We ran HISS on a Ge-for-As substitution (Ge_As) (4-fold site) in monoclinic CaPdAs2 (P2_1/m) (on 1 of 16 sublattice sites) and found that its density of states within about 0.4 eV of the Fermi level is 0.283 states/eV per atom.

When a neutral Ga-on-Ca antisite in CaPt2Ga2 (P4/nmm) (30-atom cell, from the pure elements) is calculated with PET-OMat-S (machine-learned potential), the formation energy is 2.54 eV.

We ran PBEsol+DMFT on Sr2NbO4 (I4/mmm) and found that its largest lasting moment of a d shell in the paramagnet is 0.368 μB and its largest instantaneous moment of a d shell is 1.493 μB.

We ran hybrid DFT (HSE06) on the (010) facet of monoclinic Y2IrNi (P2_1/m) (6.1-Å-thick slab) and found that its theoretical band gap is 0.00 eV.

We ran rSCAN on PbTa2V2O11 (R-3m) and found that its median energy of the optical transitions is 6.526 eV.

When the (100) facet of orthorhombic Ba3Al2Sn2 (Immm) (6.9-Å-thick slab) is calculated with DFT (PBEsol), the work function is 2.78 eV.

When tetragonal IrRh2Zn (I-4m2) is calculated with DFT (PBEsol), the bulk modulus is 266 GPa.

When the (010) facet of monoclinic LiTlZnSe2 (C2/m) (8.3-Å-thick slab) is calculated with hybrid DFT (HSE06), the mean distance to the nearest neighbour is 2.538 Å, the distance between the film's outermost nuclei is 6.781 Å and the shortest distance between two atoms is 2.359 Å.

When the (001) facet of monoclinic Sr2SiF8 (C2/m) (13.1-Å-thick slab) is calculated with hybrid DFT (HSE06), the surface energy is 0.51 J/m².

When an isolated sheet of W2SnS4Se2 is calculated with PBE0@PBE (remark: doubtful), the electron affinity is 4.44 eV.

When a Ni-for-Si substitution (Ni_Si) (site 2 of 2) in 4H-SiC (on 1 of 16 sublattice sites) is calculated with WC (remark: doubtful: it includes the strain energy of another functional's geometry), the substitution energy is 4.09 eV.

When tetragonal RbAuS2 (P4/mbm) is calculated with rev-vdW-DF2 (remark: doubtful: it includes the strain energy of another functional's geometry), the formation energy is -0.67 eV per atom.

We ran r2SCAN+rVV10 on a neutral Ir vacancy in CaMg4Ir (Pmma) (24-atom cell, from the pure elements) (remark: doubtful: it includes the strain energy of another functional's geometry) and found that its formation energy is 1.80 eV.

When tetragonal La3W2N6 (I4/mmm) is calculated with DFT (PBEsol), the lowest optical phonon at the zone centre (negative if imaginary) is 74.45 cm⁻¹.

We ran DFT (LDA) on the (11-20) facet of rhombohedral Co5Cu2 (R-3m) (6.2-Å-thick slab) and found that its density of states within about 0.2 eV of the Fermi level is 1.103 states/eV per atom, its spin polarisation near the Fermi level is -66.93 % and its largest spin moment on one atom is 1.832 μB.

When monoclinic Cs2ZnSnTeSe3 (Cm) is calculated with RS-DDH, the theoretical band gap is 2.78 eV.